DFT results

According to TASK, V_C close to the interface between nitrided SiO2 and the polar faces of 4H-SiC (1.3 Å into the 4H-SiC from interface 1, the Si face, (0001), of 4H-SiC against nitrided SiO2, at a site bonded to 4 Si) (remark: one site in one model; the same calculation in HSE06 missed its lab check) has a thermodynamic charge-state transition energy (0/-1) measured from the valence band top of 4H-SiC of 2.61 eV and a thermodynamic charge-state transition energy (-1/-2) measured from the valence band top of 4H-SiC of 2.63 eV.